Calculated properties

When cubic FrCdCl3 (Pm-3m, #221) is calculated with optPBE-vdW, the cell volume per atom is 30.4 A^3/atom.
We ran GGA-PBEsol on orthorhombic V3Ag (Cmmm, #65) and found that its electron-phonon resistivity at 300 K is 36.0 μΩ cm.